Q: What does r2SCAN+rVV10 give for the etch step (*Si)(*SiF)2SiF + NH3(g) → (*Si)(*SiF)2Si(NH2) + HF(g) (NH3 replacing F) on F-covered Si(110) with one adatom bound to each topmost Si (cell area 1.25 nm²)?
A: The d(Si–N) of the new bond in the product is 1.71 angstrom.

Q: What does r2SCAN+rVV10 give for the reaction N-H* + SiHCl3 → N-SiHCl2* + HCl (first ligand exchange) on β-Si3N4 (0001) surface with NH2 and NH densities of 6.0 and 6.0 nm⁻², respectively (1.50 nm² supercell)?
A: The d(Si-N) of the new bond, product is 1.67 angstrom.